Calculated properties

lacunar spinel GaTa$_4$Se$_8$, element: Se | r²SCAN, with a core hole | average Se 3d5/2 core-electron binding energy (CEBE) in the core-hole approach 54.37 eV | span of 3d5/2 XPS binding energies over all selenium sites 0.31 eV